First-principles data

Formula & System & Theory & Remark & Result \\
\hline
wurtzite GaN with Ca on 8.33% of the cation sites and Nb on 4.17% of the cation sites & stress-free, one quasi-random Ga42Ca4Nb2N48 cell & HSE & not checked against measurements & electromechanical coupling coefficient k_t² 2.9 % \\
N replacing O, plus added H, near the interface of an amorphous Al$_{2}$O$_{3}$ layer on amorphous InGa$_{3}$Zn$_{2}$O$_{8}$ & 0.2 Å from interface 1 on the amorphous InGa$_{3}$Zn$_{2}$O$_{8}$ side & HSE & one site in one model; a metastable level; the passivant doesn't stay bonded at the defect; its depth differs with its charge; this method missed its lab check & defect level (+1/0) above E$_{V}$ of a-InGa$_{3}$Zn$_{2}$O$_{8}$ 1.06 eV \\